LAK on r2SCAN geometries run on Sb-doped Ge (Fd-3m, 8.1×10²⁰ cm⁻³, 1.85 at.% substitutional Sb), periodic dopants in the neutral charge state, undoped r2SCAN lattice vectors, spin-orbit effects omitted, bottom of the conduction band taken at L (remark: not checked against measurements) finished: shift of the valence band maximum on doping, referenced to the host atomic cores = -0.057 eV, valence-band-edge spectral weight after doping = 99 %, Sb contribution to the valence band maximum = 2.7 %, doping-induced conduction band edge shift (aligned at the host cores) = -0.066 eV, CBM spectral weight = 99 %, Sb character of the CBM = 3.8 %
LAK on r2SCAN geometries run on heavily doped SiGe (F-43m) with 3.12% substitution of Ge by Bi ([Bi] = 7.3×10²⁰ cm⁻³), atomically ordered alloy, neutral dopants on a regular lattice, r2SCAN cell of the dopant-free crystal, SOC off (remark: not checked against measurements) finished: shift of the valence band maximum on doping, referenced to the host atomic cores = -0.027 eV, valence-band-edge spectral weight after doping = 99 %, Bi contribution to the valence band maximum = 2.5 %, doping-induced conduction band edge shift (aligned at the host cores) = -0.090 eV, CBM spectral weight = 86 %, Bi character of the CBM = 6.8 %
LAK on r2SCAN geometries run on SiGe (F-43m) with P on 3.12% of the Ge sites (7.3×10²⁰ cm⁻³), ordered alloy, periodic array of neutral dopants, at the undoped r2SCAN lattice, no spin-orbit coupling (remark: not checked against measurements) finished: shift of the valence band maximum on doping, referenced to the host atomic cores = -0.062 eV, valence-band-edge spectral weight after doping = 98 %, P contribution to the valence band maximum = 1.1 %, doping-induced conduction band edge shift (aligned at the host cores) = -0.075 eV, CBM spectral weight = 96 %, P character of the CBM = 4.5 %
LAK on r2SCAN geometries run on heavily doped InP (F-43m) with 3.7% substitution of P by O ([O] = 7.3×10²⁰ cm⁻³), periodically arranged neutral impurities, cell dimensions from r2SCAN+rVV10 for the undoped crystal, no spin-orbit interaction (remark: not checked against measurements; its carriers are neither clearly free nor bound) finished: shift of the valence band maximum on doping, referenced to the host atomic cores = -0.053 eV, valence-band-edge spectral weight after doping = 93 %, O contribution to the valence band maximum = 0.8 %